r2SCAN+rVV10 predicts that the (211) surface of Al4SnBi2Te (space group I-42m) has a surface energy of 0.69 J/m².

r2SCAN+rVV10 predicts that CdC2O2N2H6I2 (space group P-1, #2) has a bulk modulus of 16 GPa.